Task: estimate the r2SCAN result for F<sub>6</sub>Fr<sub>2</sub>IrRb (Fm-3m).
Answer: electron density-of-states effective mass 5.3 m_e, conduction band effective density of states N<sub>c</sub> at 300 K 3e+20 cm⁻³, energy separation between the two lowest conduction bands 0.00 eV, effective mass of a hole (m*<sub>h</sub>) 35 m_e, effective hole mass for density of states calculations 49 m_e and effective valence band density of states (300 K) 8.7e+21 cm⁻³

Task: estimate the r²SCAN+rVV10 result for C<sub>38</sub>H<sub>32</sub>O<sub>4</sub>Si<sub>4</sub> (P-1).
Answer: electron density-of-states effective mass 1.9 m_e, conduction band effective density of states N<sub>c</sub> at 300 K 6.5e+19 cm⁻³, energy separation between the two lowest conduction bands 0.29 eV, effective mass of a hole (m*<sub>h</sub>) 6.0 m_e, effective hole mass for density of states calculations 5.8 m_e and effective valence band density of states (300 K) 3.5e+20 cm⁻³

Task: estimate the r²SCAN+U result for AmCaFeNaO<sub>6</sub> (F-43m).
Answer: electron density-of-states effective mass 4.0 m_e, conduction band effective density of states N<sub>c</sub> at 300 K 2e+20 cm⁻³, energy distance to the next-lowest conduction band with the same spin orientation 0.75 eV, separation between E<sub>c</sub>↑ and E<sub>c</sub>↓ 1.56 eV, effective mass of a hole (m*<sub>h</sub>) 4.0 m_e and effective hole mass for density of states calculations 8.4 m_e

Q: What does r2SCAN give for B<sub>6</sub>GaO<sub>18</sub>Sr<sub>6</sub>Y (R-3)?
A: The electron density-of-states effective mass is 0.54 m_e, the conduction band effective density of states N<sub>c</sub> at 300 K is 1e+19 cm⁻³, the energy separation between the two lowest conduction bands is 0.79 eV, the effective mass of a hole (m*<sub>h</sub>) is 21 m_e, the effective hole mass for density of states calculations is 23 m_e and the effective valence band density of states (300 K) is 2.7e+21 cm⁻³.

Task: estimate the r2SCAN result for AgBO<sub>14</sub>S<sub>4</sub> (P2<sub>1</sub>/c).
Answer: electron density-of-states effective mass 0.69 m_e, conduction band effective density of states N<sub>c</sub> at 300 K 1.4e+19 cm⁻³, energy separation between the two lowest conduction bands 0.61 eV, effective hole mass for density of states calculations 25 m_e, effective valence band density of states (300 K) 3.2e+21 cm⁻³ and VB1–VB2 splitting 0.00 eV

Q: What does r2SCAN give for K2Hf(AsO4)2 (P-3)?
A: The electron density-of-states effective mass is 0.52 m_e, the conduction band effective density of states N<sub>c</sub> at 300 K is 9.5e+18 cm⁻³, the energy separation between the two lowest conduction bands is 1.24 eV, the effective mass of a hole (m*<sub>h</sub>) is 11 m_e, the effective hole mass for density of states calculations is 17 m_e and the effective valence band density of states (300 K) is 1.8e+21 cm⁻³.

Task: estimate the r²SCAN+rVV10 result for KNaSbTl (F-43m).
Answer: electron density-of-states effective mass 1.4 m_e, conduction band effective density of states N<sub>c</sub> at 300 K 4.3e+19 cm⁻³, energy separation between the two lowest conduction bands 0.87 eV, effective mass of a hole (m*<sub>h</sub>) 0.32 m_e, effective hole mass for density of states calculations 1.1 m_e and effective valence band density of states (300 K) 3.1e+19 cm⁻³

Task: estimate the r²SCAN+rVV10 result for MnInSn2S5 (P21).
Answer: electron density-of-states effective mass 3.2 m_e, conduction band effective density of states N<sub>c</sub> at 300 K 1.4e+20 cm⁻³, energy distance to the next-lowest conduction band with the same spin orientation 0.00 eV, effective mass of a hole (m*<sub>h</sub>) 0.71 m_e, effective hole mass for density of states calculations 1.3 m_e and effective valence band density of states (300 K) 3.6e+19 cm⁻³